DFT results

Calculations on Pd2Mg5Y [Immm] with r2SCAN yield an imaginary part of the interband dielectric function at 3 eV of 5.9 and an imaginary part of the interband dielectric function at 5 eV of 3.0.

With r2SCAN, we obtain for MgRh2Ge2 [P21/m] an imaginary part of the interband dielectric function at 3 eV of 13 and an imaginary part of the interband dielectric function at 5 eV of 9.7.

With r2SCAN, we obtain for Ga4AuIr3La2 [P-4m2] an imaginary part of the interband dielectric function at 3 eV of 12 and an imaginary part of the interband dielectric function at 5 eV of 8.4.

With r2SCAN, we obtain for ZnPd3Ti [C2/c] an imaginary part of the interband dielectric function at 0.5 eV of 70, an imaginary part of the interband dielectric function at 0.75 eV of 55, an imaginary part of the interband dielectric function at 1 eV of 37, an imaginary part of the interband dielectric function at 1.25 eV of 32, an imaginary part of the interband dielectric function at 1.5 eV of 31 and an imaginary part of the interband dielectric function at 2 eV of 20.

With r2SCAN, we obtain for MoTi3C3 [Cmcm] an imaginary part of the interband dielectric function at 3 eV of 16 and an imaginary part of the interband dielectric function at 5 eV of 10.

With r2SCAN, we obtain for Cu6GaO8 [Fm-3m] an imaginary part of the interband dielectric function at 3 eV of 6.3 and an imaginary part of the interband dielectric function at 5 eV of 2.9.

Calculations on RuMnLaSi2 [I-4m2] with r2SCAN yield an imaginary part of the interband dielectric function at 3 eV of 12 and an imaginary part of the interband dielectric function at 5 eV of 8.5.

With r2SCAN, we obtain for RaHg4F12 [Im-3m] an imaginary part of the interband dielectric function at 0.5 eV of 6.9, an imaginary part of the interband dielectric function at 0.75 eV of 1.6, an imaginary part of the interband dielectric function at 1 eV of 0.57, an imaginary part of the interband dielectric function at 1.25 eV of 0.25, an imaginary part of the interband dielectric function at 1.5 eV of 0.14 and an imaginary part of the interband dielectric function at 2 eV of 0.33.

Calculations on Li3ErSb2 [P-3m1] with r2SCAN yield an imaginary part of the interband dielectric function at 3 eV of 14 and an imaginary part of the interband dielectric function at 5 eV of 11.

With r2SCAN, we obtain for Cu3Pd2Y [P6/mmm] an imaginary part of the interband dielectric function at 0.5 eV of 148, an imaginary part of the interband dielectric function at 0.75 eV of 73, an imaginary part of the interband dielectric function at 1 eV of 32, an imaginary part of the interband dielectric function at 1.25 eV of 19, an imaginary part of the interband dielectric function at 1.5 eV of 14 and an imaginary part of the interband dielectric function at 2 eV of 14.

With r2SCAN, we obtain for IrFeZrHf [F-43m] an imaginary part of the interband dielectric function at 0.5 eV of 50, an imaginary part of the interband dielectric function at 0.75 eV of 43, an imaginary part of the interband dielectric function at 1 eV of 31, an imaginary part of the interband dielectric function at 1.25 eV of 25, an imaginary part of the interband dielectric function at 1.5 eV of 27 and an imaginary part of the interband dielectric function at 2 eV of 17.

Calculations on Sn3FeCa [I4mm] with r2SCAN yield an imaginary part of the interband dielectric function at 3 eV of 13 and an imaginary part of the interband dielectric function at 5 eV of 7.0.

With r2SCAN, we obtain for Rh7Mg4Sb6 [Im-3m] an imaginary part of the interband dielectric function at 0.5 eV of 27, an imaginary part of the interband dielectric function at 0.75 eV of 31, an imaginary part of the interband dielectric function at 1 eV of 29, an imaginary part of the interband dielectric function at 1.25 eV of 24, an imaginary part of the interband dielectric function at 1.5 eV of 23 and an imaginary part of the interband dielectric function at 2 eV of 25.

Calculations on scandium disilicide [C2/m] with r2SCAN yield an imaginary part of the interband dielectric function at 0.5 eV of 65, an imaginary part of the interband dielectric function at 0.75 eV of 50, an imaginary part of the interband dielectric function at 1 eV of 37, an imaginary part of the interband dielectric function at 1.25 eV of 31, an imaginary part of the interband dielectric function at 1.5 eV of 28 and an imaginary part of the interband dielectric function at 2 eV of 21.

Calculations on Ga5PdCa [P4/mmm] with r2SCAN yield an imaginary part of the interband dielectric function at 3 eV of 13 and an imaginary part of the interband dielectric function at 5 eV of 5.4.

Calculations on Sn2GaMg [P4/mmm] with r2SCAN yield an imaginary part of the interband dielectric function at 0.5 eV of 79, an imaginary part of the interband dielectric function at 0.75 eV of 60, an imaginary part of the interband dielectric function at 1 eV of 34, an imaginary part of the interband dielectric function at 1.25 eV of 42, an imaginary part of the interband dielectric function at 1.5 eV of 56 and an imaginary part of the interband dielectric function at 2 eV of 27.

With r2SCAN, we obtain for In2MgLa [Fm-3m] an imaginary part of the interband dielectric function at 0.5 eV of 110, an imaginary part of the interband dielectric function at 0.75 eV of 41, an imaginary part of the interband dielectric function at 1 eV of 24, an imaginary part of the interband dielectric function at 1.25 eV of 23, an imaginary part of the interband dielectric function at 1.5 eV of 25 and an imaginary part of the interband dielectric function at 2 eV of 17.

Calculations on BaMgSb2 [I4/mmm] with r2SCAN+rVV10 yield an imaginary part of the interband dielectric function at 0.5 eV of 6.1, an imaginary part of the interband dielectric function at 0.75 eV of 9.7, an imaginary part of the interband dielectric function at 1 eV of 3.8, an imaginary part of the interband dielectric function at 1.25 eV of 2.5, an imaginary part of the interband dielectric function at 1.5 eV of 2.1 and an imaginary part of the interband dielectric function at 2 eV of 2.7.

Calculations on Au5Ca4Si2 [P2/m] with r2SCAN yield an imaginary part of the interband dielectric function at 0.5 eV of 57, an imaginary part of the interband dielectric function at 0.75 eV of 37, an imaginary part of the interband dielectric function at 1 eV of 27, an imaginary part of the interband dielectric function at 1.25 eV of 27, an imaginary part of the interband dielectric function at 1.5 eV of 27 and an imaginary part of the interband dielectric function at 2 eV of 10.

With r2SCAN+rVV10, we obtain for Bi2Y6As3Te [C2/m] an imaginary part of the interband dielectric function at 3 eV of 11 and an imaginary part of the interband dielectric function at 5 eV of 9.8.

With r2SCAN, we obtain for Ir2LaP2 [I4/mmm] an imaginary part of the interband dielectric function at 3 eV of 9.4 and an imaginary part of the interband dielectric function at 5 eV of 9.7.

Calculations on Ba2PtAu3 [Pmm2] with r2SCAN yield an imaginary part of the interband dielectric function at 0.5 eV of 21, an imaginary part of the interband dielectric function at 0.75 eV of 8.7, an imaginary part of the interband dielectric function at 1 eV of 6.1, an imaginary part of the interband dielectric function at 1.25 eV of 7.8, an imaginary part of the interband dielectric function at 1.5 eV of 12 and an imaginary part of the interband dielectric function at 2 eV of 10.

With r2SCAN, we obtain for Rh5Ir6Cu [Immm] an imaginary part of the interband dielectric function at 0.5 eV of 307, an imaginary part of the interband dielectric function at 0.75 eV of 191, an imaginary part of the interband dielectric function at 1 eV of 102, an imaginary part of the interband dielectric function at 1.25 eV of 66, an imaginary part of the interband dielectric function at 1.5 eV of 50 and an imaginary part of the interband dielectric function at 2 eV of 34.

With r2SCAN, we obtain for Zr9Mo4Pd [P63/mmc] an imaginary part of the interband dielectric function at 3 eV of 18 and an imaginary part of the interband dielectric function at 5 eV of 11.

With r2SCAN, we obtain for Sc4SnN2S [P-6m2] an imaginary part of the interband dielectric function at 3 eV of 8.8 and an imaginary part of the interband dielectric function at 5 eV of 8.2.

Calculations on AlRh5Hf2B2 [P4/mbm] with r2SCAN yield an imaginary part of the interband dielectric function at 3 eV of 14 and an imaginary part of the interband dielectric function at 5 eV of 12.

With r2SCAN, we obtain for W4V5Ti [P4/mmm] an imaginary part of the interband dielectric function at 0.5 eV of 112, an imaginary part of the interband dielectric function at 0.75 eV of 60, an imaginary part of the interband dielectric function at 1 eV of 44, an imaginary part of the interband dielectric function at 1.25 eV of 28, an imaginary part of the interband dielectric function at 1.5 eV of 22 and an imaginary part of the interband dielectric function at 2 eV of 22.

With r2SCAN, we obtain for AgNiSc2 [Fm-3m] an imaginary part of the interband dielectric function at 3 eV of 8.3 and an imaginary part of the interband dielectric function at 5 eV of 7.2.

With r2SCAN, we obtain for Y3CSb [Cmmm] an imaginary part of the interband dielectric function at 0.5 eV of 23, an imaginary part of the interband dielectric function at 0.75 eV of 21, an imaginary part of the interband dielectric function at 1 eV of 16, an imaginary part of the interband dielectric function at 1.25 eV of 12, an imaginary part of the interband dielectric function at 1.5 eV of 12 and an imaginary part of the interband dielectric function at 2 eV of 10.

Calculations on AlPtNd [Pnma] with r2SCAN yield an imaginary part of the interband dielectric function at 3 eV of 9.0 and an imaginary part of the interband dielectric function at 5 eV of 8.7.

With r2SCAN, we obtain for IrZr4C2 [Cmcm] an imaginary part of the interband dielectric function at 3 eV of 12 and an imaginary part of the interband dielectric function at 5 eV of 11.

With r2SCAN+rVV10, we obtain for cubic perovskite AuCsCl3 an imaginary part of the interband dielectric function at 0.5 eV of 6.0, an imaginary part of the interband dielectric function at 0.75 eV of 9.3, an imaginary part of the interband dielectric function at 1 eV of 5.2, an imaginary part of the interband dielectric function at 1.25 eV of 1.7, an imaginary part of the interband dielectric function at 1.5 eV of 0.77 and an imaginary part of the interband dielectric function at 2 eV of 0.44.